Simulation summary

Sr3RhC3P2N [Pm, No. 6] / r2SCAN / calculated smallest direct gap 0.567 eV